Calculated properties

r2SCAN run on BaSr2TiO5 (Immm), (100) surface, BaSr2TiO5-terminated, with BaSr2TiO5 beneath finished: calculated gap at face = 2.44 eV
r2SCAN run on Al7S10 (R32), (10-10) surface, ending in S (out of Al3S) over half a plane of S, Al (out of AlS), AlS2, S, S (out of AlS), half a plane of S, 3 Al (out of Al3S) and S finished: surface energy = 0.31 J/m2
r²SCAN+rVV10 with HSE06 band edges run on CuC2N3 (Cmcm), interstitial H finished: zero phonon line (hole capture at charge -1) = 1.86 eV, relaxation energy (hole capture at charge -1) = 0.22 eV, mean phonon energy (hole capture at charge -1) = 108 meV, classical barrier to nonradiative capture (hole capture at charge -1) = 3.06 eV, emission peak if radiative (hole capture at charge -1) = 1.64 eV, emission width at 300 K (hole capture at charge -1) = 0.37 eV
HSE06 run on HfZrO4 (Pc), Ga substitutional on Hf, an ordered alloy (remark: the host may rearrange around Ga_Hf(+1); shallow levels aren't counted) finished: highest stable charge = 1 e
r2SCAN run on C (Fd-3m), Mg on C's site next to O on C's site finished: lowest energy found relative to the nearest pair (charge 0, 2.52 Å apart) = 4.40 eV, lowest energy found relative to the nearest pair (charge 0, 2.95 Å apart) = 4.30 eV, lowest energy found relative to the nearest pair (charge 0, 3.56 Å apart) = 5.13 eV
r2SCAN run on La4MgIr (F-43m), (100) surface, ending in half a plane of Mg over La finished: work function = 2.96 eV
r²SCAN with HSE06 band edges run on CaFe2O4-type BaLa2O4, Zr substitutional on La, site 4c at 0.07 0.25 0.89, in the growth that favours it most finished: formation energy with Fermi level at valence band top (charge +1) = -3.10 eV, formation energy with Fermi level at valence band top (charge 0) = 1.44 eV
r2SCAN run on Y2ZrS5 (Pnma), (001) surface, S-terminated, with 3 S beneath, from the bulk band edges finished: ionization energy = 6.29 eV
r²SCAN with HSE06 band edges run on SrMg3SiN4 (I4_1/a), P substitutional on Si finished: unpaired electrons (charge +1) = 0.00, unpaired electrons (charge 0) = 1, unpaired electrons (charge -1) = 0.00
r2SCAN run on LaMgRh (Pnma), (100) surface, Mg-terminated, with La beneath finished: work function = 3.04 eV
r²SCAN with HSE06 band edges run on half-Heusler ScPtSb, vacant Sb site (remark: further charges may be stable) finished: transition level above valence band (0/-1) = 0.26 eV, transition level below conduction band (0/-1) = 0.68 eV, transition level above valence band (-1/-2) = 0.49 eV, transition level below conduction band (-1/-2) = 0.45 eV
r²SCAN+rVV10 run on Hf2NbTe2 (I4/mmm) finished: energy of formation = -0.69 eV/atom